With r²SCAN, we obtain for diffusion of the pair of substitutional Sb and a vacancy on Si sites along the (112)[1-10] symmetric tilt grain boundary in C11b MoSi2 (remark: not checked against measurements) a ΔE$_{seg}$ (reference: same defect in bulk MoSi$_{2}$, negative = segregation favored) of -3.16 eV.